C4H6ClLiN2 (space group Pca21, orthorhombic) | r²SCAN+rVV10 and r²SCAN | wavenumber ν̃ of the most intense IR line: 2326 1/cm | highest infrared intensity among the vibrational modes: 227 km/mol | total infrared absorption intensity: 1798 km/mol | highest infrared-active longitudinal optical mode frequency: 3127 1/cm
CsTaI6 (space group C2/c, monoclinic) | r²SCAN+rVV10 (remark: without LO-TO splitting) | maximum zone-center phonon frequency (no LO-TO splitting): 178 1/cm
ordered In0.75Al0.25Sb (space group I-42m, tetragonal), free holes | HSE06 + SOC | S (300 K, doping 1e+18 cm⁻³): 405 μV/K | S (300 K, doping 1e+19 cm⁻³): 218 μV/K | S (300 K, doping 1e+20 cm⁻³): 76 μV/K
Li3AlSiO5 (space group Pna21, orthorhombic) | r²SCAN (remark: signs depend on the cell's orientation) | ionic Pockels coefficient r33: 1.49 pm/V | ionic Pockels coefficient r42: -0.50 pm/V | ionic Pockels coefficient r23: -0.43 pm/V | ionic Pockels coefficient r51: -0.44 pm/V | ionic Pockels coefficient r13: -0.38 pm/V
Zr2Al3C4 (space group P63/mmc, hexagonal) | r²SCAN | average volume per atom: 12.0 Å^3/atom
beta-GeSe2 (space group P21/c), electrons | r²SCAN + SOC | S (900 K, doping 1e+18 cm⁻³): -656 μV/K | S (900 K, doping 1e+19 cm⁻³): -458 μV/K | S (900 K, doping 1e+20 cm⁻³): -261 μV/K | S (900 K, doping 1e+21 cm⁻³): -80 μV/K
Ca2WO5 (space group C2) | r²SCAN | static εr: 9.3
Cu3P2S8 (space group P-3m1) | r²SCAN+rVV10 | vibrational free energy at 50 K: 44 meV per atom | vibrational free energy at 100 K: 41 meV per atom | vibrational free energy at 200 K: 24 meV per atom | vibrational free energy at 298 K: -2 meV per atom | vibrational free energy at 600 K: -121 meV per atom | vibrational free energy at 1000 K: -337 meV per atom